{"compound": "hydroxylated monoclinic HfO2(-111), with 2.3 terminal OH and 2.3 bridging OH per nm², after replacing 0.8 OH per nm² by Cl", "system": "1.31 nm² cell", "method": "r²SCAN+rVV10", "remark": "from a provisional projection", "⟨ICOHP⟩ of Cl–Hf bonds, added Cl bound to 1 Hf [eV]": -3.60, "mean Cl-Hf bond order (ICOBI) for added Cl bonded to 1 Hf": 0.55}
{"compound": "transition state in the aqueous cleavage of the Si-N bond of Si(OH)3-N(SiH3)2 (a cluster model of silicon nitride) by water (helped by F⁻)", "system": "3 further explicit waters, etchant at 1 mol/L, direct path with no adduct; at this point: Si-O forms, Si-N breaks and H transfer", "method": "B3LYP-D4/C-PCM", "silicon–nitrogen separation along the bond to the leaving group [Å]": 2.175, "magnitude of the imaginary vibrational frequency [cm-1]": 182, "Si···O distance for the bond being formed [Å]": 1.831, "∠(incoming group···central atom–leaving group) [deg]": 172}
{"compound": "gas-phase fragmentation [MoHF4]⁺ (rearranged structure) → [MoHF3]⁺ + F", "method": "ωB97M-V//ωB97X-D3(BJ)", "remark": "not checked against measurements; spin-contaminated; lacks the spin-orbit correction", "dissociation energy at 0 K [eV]": 4.11}
{"compound": "diamond-cubic Ge", "space_group": "Fd-3m", "system": "N-Si pair (N_Ge–Si_Ge), μ_tot(q = 0) = 1 μB, μ_tot(q = -1) = 0 μB", "method": "HISS", "remark": "this method missed its lab check", "(0/-1) level relative to the valence band maximum [eV]": 0.53, "(0/-1) level's depth below the conduction band minimum [eV]": 0.54}
{"compound": "surface decomposition of SiBr3CH3* to SiBr2CH3* + Br* on the Si termination of Mo3Si(110)", "method": "rev-vdW-DF2", "remark": "this method missed its lab check; DFT didn't follow the whole path", "TS energy vs. gas-phase reactant [eV]": -0.47}
{"compound": "Ni5Al3", "space_group": "Cmmm", "system": "0.2 at.% excess Ni, with the a axis shorter than b", "method": "PBEsol + dilute-defect thermodynamics", "remark": "the same calculation in r2SCAN missed its lab check on diffusion in compounds; a lower path may exist", "effective activation energy for Al vacancy-mediated diffusion along the a axis at 300 °C (formation + migration) [eV]": 3.66, "Ea = E_f + Em for diffusion along [100] mediated by Al antisite-vacancy pairs at 300 °C, effective value [eV]": 4.25, "effective activation energy for divacancy-mediated diffusion along the a axis at 300 °C (formation + migration) [eV]": 3.99, "effective diffusion activation energy Ea at 300 °C, Al self-interstitial mechanism, a direction, sum of formation and migration energies [eV]": 5.13}
{"compound": "H interstitial defect in a low-density amorphous InGaZnO4 network (5.53 g cm⁻³)", "system": "simulation cell of 168 atoms, sample ID 6", "method": "r²SCAN + transition-state theory", "remark": "a learned potential made the glass; not checked against measurements", "ratio of proton to deuteron diffusivity at 100 °C": 6.1, "ratio of proton to deuteron diffusivity at 200 °C": 3.3, "ratio of proton to deuteron diffusivity at 300 °C": 2.4, "ratio of proton to deuteron diffusivity at 400 °C": 2.0}
{"compound": "neutral Cs atom interacting with a neutral Pb atom in vacuum", "system": "pair energy minus the sum of the isolated-atom energies, lowest state found", "method": "scalar-relativistic CCSD(T)", "remark": "not checked against measurements; lacks spin-orbit coupling, which matters here", "interaction energy ΔE_int at 2 Å [eV]": 10.67, "interaction energy ΔE_int at 2.2 Å [eV]": 5.279, "interaction energy ΔE_int at 2.4 Å [eV]": 2.460, "interaction energy ΔE_int at 2.6 Å [eV]": 1.007, "interaction energy ΔE_int at 2.8 Å [eV]": -0.159, "interaction energy ΔE_int at 3 Å [eV]": -0.817}
{"compound": "Al(CH3)2I(ads) → Al(CH3)I(ads) + CH3(ads) on Al3Ta(110) with Al termination", "method": "harmonic transition-state theory on r²SCAN+rVV10//rev-vdW-DF2", "remark": "the same calculation in rev-vdW-DF2 missed its lab check on barriers; no saddle was found on the path", "200 °C forward rate constant, log10(k/s⁻¹)": 10.8, "300 °C forward rate constant, log10(k/s⁻¹)": 11.5, "400 °C forward rate constant, log10(k/s⁻¹)": 12.0, "log10 of the reverse rate constant in s⁻¹ at 300 °C, per site at unit coverages": 13.1, "log10 of the reactive sticking probability at 300 °C": 0.0}
{"compound": "the reaction (CH3)3CNH2* → CH3C(CH2)(CH3)NH2* + H* on Ni(111)", "method": "harmonic transition-state theory on r²SCAN+rVV10//rev-vdW-DF2", "remark": "the same calculation in rev-vdW-DF2 missed its lab check on barriers", "200 °C forward rate constant, log10(k/s⁻¹)": 5.4, "300 °C forward rate constant, log10(k/s⁻¹)": 6.6, "400 °C forward rate constant, log10(k/s⁻¹)": 7.5, "log10 of the reverse rate constant in s⁻¹ at 300 °C, per site at unit coverages": 6.6, "log10 of the reactive sticking probability at 300 °C": -0.1}
{"compound": "InMe3 adsorbed on amorphous Si3N4 with 4.3 NH2 and 4.3 NH per nm²", "system": "adsorbed as the whole molecule, 0.86 per square nanometre", "method": "r²SCAN+rVV10", "remark": "one small patch, and a learned potential made the glass; the surface is metastable, as it has a lower form; at best metastable, as a reacted form is lower in r2SCAN+rVV10", "deformation energy of the surface [eV]": 0.21, "adsorbate strain energy (distortion/interaction analysis) [eV]": 0.22, "interaction energy between the distorted adsorbate and distorted surface [eV]": -1.69, "nonlocal correlation contribution to the adsorption energy (dispersion) [eV]": -0.42}
{"compound": "gas-phase dissociative electron attachment e⁻ + ZnEt(iPr) → ZnEt + iPr⁻", "method": "PBE0-D3(BJ)//ωB97X-D3(BJ)", "remark": "not checked against measurements", "thermodynamic energy threshold E_thr at 0 K [eV]": 2.83}
{"compound": "clean Cu(111)", "system": "reaction Ru(tmm)(CO)3 → Ru(tmm)(CO)2* + CO* (Ru(tmm)(CO)3 = tricarbonyl(trimethylenemethane)ruthenium) at a full inhibitor layer of 2,2,6,6-tetramethyl-3,5-heptanedione (enol) (bound by Hthd → C11H19O2* + ½ H2; 1.3 per nm²), 1.48 nm² surface unit cell, gas-phase pressure of 10 Pa", "method": "transition-state theory on r²SCAN+rVV10", "remark": "not checked against measurements; from a constrained structure, not a true saddle; the inhibitors move aside, over an unknown barrier; the product can fall back, so it assumes a further step that takes 1 s; the top may be a constrained point on the way into the layer; with estimated vibrations", "log10 of net reaction events per site per second at 150 °C, disregarding competing reactions": -3.5, "log10 of net reaction events per site per second at 250 °C, disregarding competing reactions": -5.3, "log10 of net reaction events per site per second at 350 °C, disregarding competing reactions": -6.5}
{"compound": "a shorted capacitor of polar (Pca21) Hf0.5Zr0.5O2 (111) between Ru(0001) electrodes", "system": "6 cation planes thick, ordered alloy, hcp Ru strained to fit the film, abrupt single-domain model, polarization counted from cubic fluorite, with 1/2 O removed and 1/2 F added for each outermost cation at its top interface, at the top electrode", "method": "LDA on r²SCAN+rVV10 geometries", "remark": "the same calculation in r2SCAN+rVV10 missed its lab check; includes any change in the interface's bonding", "n-type SBH difference between polarization states (away from minus toward the electrode) [eV]": -0.26}
{"compound": "bare RuAl(110) surface", "system": "Cl atom (in Cl2Sn; bonded to Sn) of reacted SnCl4 (split into Cl2Sn (on Ru) and 2 × Cl (on Al and Ru)), adsorbed at a surface density of 1.00 × 10¹⁴ per cm²", "method": "r²SCAN+rVV10", "remark": "other products may be lower", "length of the Cl–Sn bond [Å]": 2.36, "z − z(top heavy atom of the adsorbate-free surface) [Å]": 4.2}
{"compound": "amorphous Ga2O3 (a-Ga2O3)", "system": "Ga atom (bonded to 4 O; 3.30 Å from the defect) at an O vacancy (charge 0; the missing O was bonded to 3 Ga; nearest metals Ga at 1.5 Å, Ga at 1.6 Å, Ga at 2.5 Å, Ga at 3.3 Å and Ga at 3.3 Å)", "method": "HSE06 on r²SCAN geometries", "remark": "such values missed their lab check; a learned potential made the glass; the sign means little, as η is near 1", "quadrupole interaction constant C_Q of the ⁷¹Ga nucleus [MHz]": 11.0}
{"compound": "Si(100)-(2×1), with one OH and one H on each dimer, and every OH on the same side of the row", "system": "band of the antisymmetric C-H stretch of CH3 bonded to C (6 modes per cell) at the reacting site after the step O-H* + Hf(NEtMe)4 → O-Hf(NEtMe)3* + HNEtMe, 1.2 nm² cell", "method": "r²SCAN+rVV10", "remark": "the product may have lower forms", "ω_harm (lowest mode of the band) [cm-1]": 3088, "harmonic frequency ω of the band's highest-frequency mode [cm-1]": 3099}
{"compound": "a-SiO2 with a surface OH coverage of 4.1 per nm²", "system": "reaction O-H* + MoCl5 → O-MoCl4* + HCl at a full inhibitor layer of butylphosphonic acid (bound by BuPO3H2 + OH* → PC4H10O3* + H2O; 3.4 per nm²), 1.45 nm² surface unit cell, gas-phase pressure of 10 Pa", "method": "transition-state theory on rev-vdW-DF2//r²SCAN+rVV10", "remark": "not checked against measurements; a higher saddle may lie on the way; from a constrained structure, not a true saddle; one patch of a glass that a learned potential made; the slab has a lower form; with estimated vibrations", "log10(k/s⁻¹) from the adsorbed state at 400 °C": -9.3}
{"compound": "exchange reaction BCl3(g) + Al(C2H5)3(g) → BCl2CH2CH3(g) + Al(C2H5)2Cl(g)", "method": "ωB97M-V//ωB97X-D3(BJ)", "remark": "not checked against measurements", "298 K activation enthalpy for the singlet channel measured from the separated-reactant asymptote [kJ mol⁻¹]": -5.8}
{"compound": "a-InGaZnO (In:Ga:Zn = 2:2:1)", "system": "Zn atom (bonded to 4 O at 1.91 to 2.03 Å), pristine structure from quench run 4", "method": "HSE06 on r²SCAN geometries", "remark": "such values missed their lab check; a learned potential made the glass", "QCC C_Q for Zn-67 [MHz]": -21.6}
{"compound": "the reaction NH3* → NH2* + H* on Mo(110)", "method": "rev-vdW-DF2", "remark": "not checked against measurements", "reaction energy with each species adsorbed separately [eV]": -0.83}
{"compound": "a Si dangling bond (backed by two C and one N) near the interface of nitrided SiO2 on 4H-SiC(11-20)", "system": "0.6 Å into the 4H-SiC from interface 1, total charge 0, reaction: Si• + HCl → Si-Cl + H", "method": "HSE", "remark": "one path at one site in one model; the products have a lower arrangement; not checked against measurements", "reverse energy barrier [eV]": 0.43}
{"compound": "surface decomposition of CH2CC* to CHCC* + H* on the Si termination of tetragonal-phase MoSi2(112)", "method": "harmonic transition-state theory on RPBE//rev-vdW-DF2", "200 °C forward rate constant, log10(k/s⁻¹)": 3.9, "300 °C forward rate constant, log10(k/s⁻¹)": 5.5, "400 °C forward rate constant, log10(k/s⁻¹)": 6.6, "log10 of the reverse rate constant in s⁻¹ at 300 °C, per site at unit coverages": 0.9}
{"compound": "decomposition of adsorbed SiH3SiHSiH3 to adsorbed SiH3SiH and adsorbed SiH3 on Ni/Si-terminated NiSi(111)", "method": "optB88-vdW//rev-vdW-DF2", "remark": "not checked against measurements", "reaction energy with each species adsorbed separately [eV]": -0.52}
{"compound": "Si3N4 on Si(001)", "system": "Si atom (bonded to 1 N at 1.80 Å and 3 Si at 2.35 to 2.47 Å; 1.3 Å into the Si from the interface) in a stack", "method": "PBEsol ΔSCF on HSE06 geometries", "remark": "atoms' shifts narrowly missed their lab check; one small model of the interface; the frozen core made Si's shifts 12% too large in test molecules", "Si 2p XPS peak shift towards higher binding energy from the average position inside the elemental silicon [eV]": 0.69, "initial-state (IS) term of the Si 2p core-level shift (CLS) with the mean line inside the Si taken as zero [eV]": 0.52, "total minus initial-state Si 2p core-level shift (both relative to the mean line inside the Si) [eV]": 0.17}
{"compound": "electron-attachment-induced cleavage of vapor-phase CHF2Cl into neutral CF2Cl and the atomic hydrogen anion", "method": "ωB97M-V//ωB97X-D3(BJ)", "remark": "not checked against measurements", "thermodynamic energy threshold E_thr at 0 K [eV]": 3.55}
{"compound": "Al3Sc", "space_group": "Pm-3m", "system": "interstitial F", "method": "r²SCAN", "remark": "not checked against measurements", "formation energy relative to the most stable F site in the extreme Al-rich limit, where a native defect has zero formation energy [eV]": 0.91, "formation energy relative to the most stable F site in the extreme Sc-rich limit, where a native defect has zero formation energy [eV]": 0.42, "E_f − E_f,min for F sites at mid-range chemical potentials [eV]": 0.00}
{"compound": "pristine (101) facet of anatase TiO2", "system": "Cl atom (in Cl3MoO; bonded to Mo; Cl-Mo 2.25 Å) of reacted MoOCl4 (split into Cl3MoO (on O and Ti) and Cl (on Ti)), adsorbed at a surface density of 0.86 × 10¹⁴ per cm²", "method": "PBEsol ΔSCF on r²SCAN+rVV10 geometries", "remark": "its lab check passed, but had no case like this; other products may be lower", "Cl 2p3/2 binding energy (referenced to the vacuum level of the adsorbate-free surface, calibrated to one measured line) [eV]": 204.38}
{"compound": "free-standing (101) slab of tetragonal (P42/nmc) ZrO2 with 5 cation layers", "system": "planes indexed in a 3.6 Å × 3.6 Å × 5.2 Å cell, 3 O → 2 N exchanges at a coverage of 1 per 45 Å² cell on each face", "method": "r²SCAN+rVV10", "remark": "not checked against measurements; it may have no barrier to the lower form; only metastable", "mean M–(μ_3-N) bond distance on the face with the higher vacuum energy level [Å]": 2.12, "mean atoms-in-molecules (AIM) charge per N atom bonded to 3 cations at the face whose vacuum level lies higher [e]": -1.65, "mean M–(μ_2-O) bond distance on the face with the higher vacuum energy level [Å]": 2.03, "mean atoms-in-molecules (AIM) charge per O atom bonded to 2 cations at the face whose vacuum level lies higher [e]": -1.33, "mean M–(μ_3-O) bond distance on the face with the higher vacuum energy level [Å]": 2.20, "mean atoms-in-molecules (AIM) charge per O atom bonded to 3 cations at the face whose vacuum level lies higher [e]": -1.36}
{"compound": "aqueous half-reaction [Cu(C5H7NO4)(H2O)3] + e⁻ ⇌ [Cu(C5H7NO4)(H2O)]⁻ + 2 H2O", "system": "ligand, in any protonation state: L-glutamate", "method": "r²SCAN-D4/SMD//B3LYP-D4 with no outer waters and a literature proton hydration energy", "remark": "the same calculation in ωB97M-V/SMD missed its lab check; the method's mean absolute error on like measurements is 0.26 V", "standard reduction potential vs. SHE [V]": -0.30}
{"compound": "bare Ru(0001) versus methylated amorphous SiO2 (a model of SiOCH), with 2.8 Si-CH3 and 1.4 OH per nm²", "system": "initial uptake of tricarbonyl(trimethylenemethane)ruthenium after the inhibitor 1-hexyne (100 Pa; a layer with a one-molecule gap in each cell wherever it stays), precursor at 10 Pa", "method": "transition-state theory on rev-vdW-DF2//r²SCAN+rVV10 (no better than guessing on published processes)", "remark": "this method missed its lab check on sticking probabilities; first steps on ideal surfaces, not a film's selectivity; one patch of a glass that a learned potential made; the slab may have a lower form; this approach missed its lab check on selectivity; uptake on Ru(0001) is rough; uptake on SiOCH may be too low", "log10 of the uptake rate ratio of Ru(0001) to SiOCH at 150 °C": -23.2}
{"compound": "electron-induced dipolar dissociation of gaseous ScHCl2 into H⁻ and ScCl2⁺", "method": "ωB97M-V//ωB97X-D3(BJ)", "remark": "not checked against measurements", "thermodynamic energy threshold E_thr at 0 K [eV]": 9.38}